hexagonal In1 N2 Y3 [#194] was studied in DFT-HSE06, where its calculated band-gap energy equals 0.0 eV. rhombohedral Au4 Ba1 Ca1 Mg2 [#166] was studied in DFT-r2SCAN, where its volume per atom equals 25 Å^3/atom.